| compound | symmetry | functional | theoretical density [g cm⁻³] | formation energy ΔEcp relative to the most competing phases [meV atom⁻¹] | cohesive energy [eV per atom] | density of states at the Fermi level [per eV per atom] |
|---|---|---|---|---|---|---|
| LiCu3Be2 | P4/mmm | r²SCAN | 5.63 | 29 | 3.54 | 0.23 |
| BaNiGe | Pnma | r²SCAN | 5.90 | -40 | 4.07 | 0.65 |